Calculated properties

formula & symmetry & system & theory & result & lab value \\
\hline
NbWVS₆ & - & isolated sheet & PBE & DOS within ~0.2 eV of EF 0.421 states/eV per atom & - \\
NbMoS₄ & - & isolated sheet, +1.5% uniaxial strain in its plane, at right angles to a shortest lattice vector, other dimensions held & GFN1-xTB (tight binding) & DOS within ~0.2 eV of EF 0.854 states/eV per atom; strain energy per atom 1.755 meV/atom; 2D uniaxial stress σ (positive in tension) 1.040 N/m & - \\
ReSSe & - & isolated sheet & revPBE & DOS within ~0.2 eV of EF 1.027 states/eV per atom; average in-plane Young's modulus Y2D 32.25 N/m & - \\
CdSiSe₂ & P6̄m2, hexagonal & - & r2SCAN & DOS within ~0.2 eV of EF 0.226 states/eV per atom & - \\
AuGaSe₂ & P3m1, trigonal & - & PBE & DOS within ~0.2 eV of EF 0.300 states/eV per atom & - \\
LiV₃Se₆ & P3̄m1, trigonal & - & PBE+D3(BJ) & DOS within ~0.2 eV of EF 0.572 states/eV per atom; degree of spin polarisation around EF -2.31 %; highest spin magnetic moment among all atomic sites 0.650 μ_B & - \\
bcc nickel & - & - & r2SCAN & DOS within ~0.2 eV of EF 1.144 states/eV per atom; mean Fermi speed 3.751 10⁵ m/s; degree of spin polarisation around EF -73.23 %; highest spin magnetic moment among all atomic sites 0.645 μ_B & Ni (fcc, Fm-3m): ordered moment 0.6 μB (for Ni, 0 K, neutron diffraction) \\
Zr5Al2C3 & R-3m & -2.4% uniaxial strain along [0001], other dimensions held & PBEsol & DOS within ~0.2 eV of EF 0.291 states/eV per atom; strain energy per atom 7.920 meV/atom; applied uniaxial stress (σ > 0 for tension) -6.499 GPa & - \\